Calculated properties

PBEsol, harmonic run on K4BaBi2 (R3m), element: Ba finished: frequency of the lowest optical phonon at the zone's centre by PBEsol (negative if imaginary) = 36 cm⁻¹, highest phonon at Γ without the LO shift by PBEsol = 132 cm⁻¹, lowest phonon among the waves that double the cell (negative if imaginary) by PBEsol = 22 cm⁻¹, most imaginary phonon (negative, or 0 if there is none) by PBEsol = 0 cm⁻¹, top of the phonon spectrum by PBEsol = 142 cm⁻¹, mean phonon frequency by PBEsol = 76 cm⁻¹